compound & symmetry & case & method & remark & result & experiment \\
\hline
In2Ga2PSb3 & R3m & - & DFT (PBEsol) & - & formation energy -0.07 eV/atom & - \\
Si₂H₂Cl₄ & P2₁/c & - & HSE06+D3(BJ) & doubtful & hole mass (harmonic mean over directions) 5.541 m_e & - \\
Mg2BeCd3Te6 & P3m1 & -1% biaxial strain in the (0001) plane & DFT-LDA & - & theoretical band gap 0.90 eV & - \\
Hf₂Fe₂RhPdAl₂ & P-4m2 & - & DFT (PBEsol) & doubtful & largest spin moment on one atom 0.542 μB & - \\
S & C2/m & at 2 GPa & GW (G0W0@HSE06) & - & theoretical band gap 1.31 eV & S (Fddd) at ambient pressure: band gap = 2.6 eV (300 K) \\
W₃Se₂Te₄ & P3m1 & +1.6% [1-100] uniaxial strain & r2SCAN+rVV10 & - & lattice constant a 3.497 Å; lattice constant c 21.47 Å; density 8.994 g/cm³; mean distance to the nearest neighbour 2.664 Å; shortest distance from Se to its first shell of neighbours 2.569 Å; longest distance from Se to its first shell of neighbours 2.585 Å & - \\
BaCuAsF & P4/nmm & - & HSE06 hybrid DFT & - & theoretical band gap 0.00 eV & - \\
Mg₂SnSe₄ & I-42m & - & PET-MAD-S 1.6+D3(BJ) (machine-learned potential) & - & lowest optical phonon at the zone centre (negative if imaginary) 74.55 cm⁻¹ & - \\
BiTe₂Cl₄ & P-1 & cell parameters taken from BiTe₂Br₄ & rev-vdW-DF2 & - & theoretical smallest direct gap 1.252 eV & - \\
L12 TiPt₃ & Pm-3m & -0.5% [001] uniaxial strain & DFT (PBEsol) & - & mean Fermi velocity 2.457 10⁵ m/s; energy relative to the unstrained cell 0.251 meV/atom; uniaxial stress, positive in tension -1.166 GPa & - \\
Ag8Pb & I4/mmm & - & r2SCAN meta-GGA & - & formation energy 0.04 eV/atom & - \\
Cs₂MgPbP₂ & P-4m2 & - & PET-OMat-S (machine-learned potential) & - & lowest optical phonon at the zone centre (negative if imaginary) 41.46 cm⁻¹ & - \\
Ta₂NbMo₃ & R-3m & cell parameters taken from Hf₂NbMo₃ & r2SCAN meta-GGA & - & mean distance to the nearest neighbour 2.834 Å; mean distance from the Ta site to its 16 nearest neighbours 3.190 Å & - \\
Ti₃Co₂Al₃ & P-62m & - & DFT (PBEsol) & - & volume 14.3 Å³/atom & - \\
Cs₂MnFeC₆N₆ & Fm-3m & - & SevenNet-0 (machine-learned potential) & - & bulk modulus 77 GPa & - \\
RhBiSe & P2₁3 & at 1.5 GPa & DFT (PBEsol) & - & median energy of the optical transitions 1.812 eV & - \\